First-principles data

Q: What does DFT (r2SCAN) give for monoclinic Ca4SbBr5 in C2/m, monoclinic (uniaxial strain ε = +1.5% along [010])?
A: The orientationally averaged effective hole mass (harmonic average) is 0.613 m_0, the energy relative to the unstrained structure is 0.963 meV atom⁻¹ and the uniaxial tensile stress (negative in compression) is 0.612 GPa.

Task: estimate the rVV10 result for monoclinic NaNCO in Cm, monoclinic (remark: doubtful).
Answer: orientationally averaged effective hole mass (harmonic average) 2.511 m_0

Q: What does DFT-PBEsol give for scheelite-type CaWO4 (remark: doubtful)?
A: The orientationally averaged effective hole mass (harmonic average) is 2.083 m_0.

Task: estimate the WC result for rhombohedral Ca3SeO6 in R-3, rhombohedral.
Answer: orientationally averaged effective hole mass (harmonic average) 2.215 m_0, Hill-averaged shear modulus G_H 52.80 GPa, Young's modulus (Voigt–Reuss–Hill average) 137.1 GPa, elastic stiffness constant C11 219.9 GPa and elastic stiffness constant C12 82.85 GPa